When Pt in Im-3m is calculated with HSE03 (remark: doubtful: the cell is unstable against strain in DFT), the elastic constant C11 is 213.9 GPa, the elastic constant C12 is 293.1 GPa and the elastic constant C44 is 137.3 GPa.